crystal	space group	system	method	average electron effective mass [m_0]
ScAlB2N4	P3m1	-	DFT-LDA	0.46
gahnite (ZnAl2O4)	-	+1.5% biaxial strain in the (001) plane	DFT (PBE)	0.33